DFT results

polar orthorhombic (Pca21) ZrO2 with Lu on 6.25% of the cation sites and compensating vacancies on 1.56% of the O sites, (001) film at -2% biaxial strain, one quasi-random Zr30Lu2O63 cell by DFT (r2SCAN) (remark: not checked against measurements) => computed electronic band gap (counting any defect levels) 3.78 eV
t-phase (P42/nmc) ZrO2 with La and Ce dopants on 6.25% and 3.12% of the cation sites and compensating vacancies on 1.56% of the O sublattice, stress-free, one quasi-random Zr29La2CeO63 cell by DFT-LDA (remark: not checked against measurements) => computed electronic band gap (counting any defect levels) 2.28 eV
anatase TiO2 with 1 Sn for Ti in 8 formula units, stress-free, space group P-42m by DD-PBE0 on r2SCAN+rVV10 geometries (remark: not checked against measurements) => computed electronic band gap 3.64 eV
wz-GaN with a cation-site Sc concentration of 20.8%, stress-free, one quasi-random Ga38Sc10N48 cell by HSE06 on r2SCAN+rVV10 geometries (remark: this method missed its lab check) => computed electronic band gap (counting any defect levels) 3.63 eV